r2SCAN+rVV10 predicts that one adsorbed Ag atom on a (110)-oriented Mo substrate compressed by 1.5% along both in-plane directions (remark: not checked against measurements) has a ΔE_hop, easy direction of 0.181 eV.